Simulation summary

GGA-PBEsol gives NbSc$_2$Zn (space group P4/mmm) a DOS near E$_F$ (about ±0.4 eV) of 0.917 states/eV per atom.